DFT results

HSE06 on r2SCAN geometries run on indium zinc oxide (amorphous, 1 In per 5 Zn), Zn atom (neighbours O at 1.86, 1.91, 1.98 and 2.09 Å; H at 1.81 Å; nearest metal In at 2.90 Å; 1.81 Å from the defect) at interstitial H (charge 0; as H on metal; nearest metals Zn at 1.8 Å, In at 2.0 Å, Zn at 2.8 Å, Zn at 2.9 Å and Zn at 3.0 Å) (remark: a learned potential made the glass; the structure isn't a minimum in HSE06; this form is never the stable one in HSE06) finished: net s spin on the atom (in its PAW sphere) = -0.012 electrons, net p spin on the atom (in its PAW sphere) = -0.005 electrons, net d spin on the atom (in its PAW sphere) = 0.061 electrons
LAK on r2SCAN geometries run on indium zinc oxide (amorphous, 5 In per 1 Zn), H atom (neighbours Zn at 1.70 Å (which has 4 O), In at 2.41 Å (4 O); nearest O at 2.34 and 2.62 Å) at an O vacancy holding two H (charge +1; as two H on metals; the missing O was bonded to 3 In; nearest metals In at 2.1 Å, In at 2.1 Å, In at 2.2 Å, Zn at 3.3 Å and Zn at 3.4 Å) (remark: a learned potential made the glass; the structure isn't a minimum in HSE06; this form is never the stable one in HSE06) finished: net s spin on the atom (in its PAW sphere) = 0.174 electrons
HSE06 on r2SCAN geometries run on amorphous In-Ga-Zn oxide (In:Ga:Zn = 4:2:3), O atom (neighbours In at 2.12 Å (which has 6 O), In at 2.15 Å (4 O), In at 2.16 Å (5 O), In at 2.27 Å (6 O); 2.86 Å from the defect) at an O vacancy (charge +1; the missing O was bonded to 2 In and 1 Zn; nearest metals In at 2.0 Å, Zn at 2.1 Å, In at 2.2 Å, Ga at 3.5 Å and In at 3.5 Å) (remark: a learned potential made the glass; it may ionize in a larger cell; this form is never the stable one in HSE06) finished: net s spin on the atom (in its PAW sphere) = 0.007 electrons, net p spin on the atom (in its PAW sphere) = 0.033 electrons
LAK on r2SCAN geometries run on amorphous InGaZnO4 of low density (5.24 g/cm³), In atom (neighbours O at 2.03, 2.09, 2.14, 2.19 and 2.34 Å; H at 2.29 Å; nearest metal Ga at 2.99 Å; 2.29 Å from the defect) at interstitial H (charge 0; as H on metal; nearest metals In at 2.3 Å, Ga at 3.1 Å, In at 3.1 Å, Zn at 3.2 Å and In at 3.2 Å) (remark: a learned potential made the glass; this form is never the stable one in HSE06) finished: net s spin on the atom (in its PAW sphere) = -0.010 electrons, net p spin on the atom (in its PAW sphere) = -0.001 electrons, net d spin on the atom (in its PAW sphere) = 0.011 electrons